According to BEEF-vdW, Ir4Tl4AlB (C2/m) has a volume of 18.7 Å³/atom.
According to BEEF-vdW, trigonal NaInTe2 (P-3m1) (remark: doubtful: the pseudopotential, basis or grid may have caused an error; without LO-TO splitting) has a highest Γ-point phonon frequency of 151 1/cm.
According to DFT (r2SCAN), rhombohedral CdGaAsS (R3m) ((0001) plane strained biaxially by -2%) has an out-of-plane strain normal to (0001) of 1.191 %.
At the DFT (PBEsol) level, monoclinic LuScIn4S8 (C2/m) shows a volume of 23.4 Å³/atom.